Simulation summary

We ran PET-OMAD-S (machine-learned potential) on AgPdSn (R-3m) and found that its B0 is 82 GPa.